Computed values

With HSE06 hybrid DFT, we obtain for free-standing GaS monolayer with an Ti adatom (remark: such sites, shapes and spins missed their lab check) a distance from the Ti atom to its nearest neighbour, Ga (charge -1) of 2.36 Å, a height of the Ti atom above the sheet's outer atomic plane (charge -1) of 0.53 Å, a Bader charge of the Ti atom (charge -1) of 1.37 e, a net spin moment (charge -2) of 0.0 μB, a distance from the Ti atom to its nearest neighbour, Ga (charge -2) of 2.31 Å and a height of the Ti atom above the sheet's outer atomic plane (charge -2) of 0.35 Å. Calculations on Ti at an interstitial site (Ti_i) in GaSb with DD-RSH-CAM yield a distance from the Ti atom to its nearest neighbour, Ga (charge +2) of 2.78 Å and a distance from the Ti atom to its nearest neighbour, Ga (charge +1) of 2.72 Å. With HSE06 hybrid DFT, we obtain for Ti at an interstitial site (Ti_i) in GaAs a distance from the Ti atom to its nearest neighbour, Ga (charge +2) of 2.65 Å and a distance from the Ti atom to its nearest neighbour, Ga (charge +1) of 2.61 Å.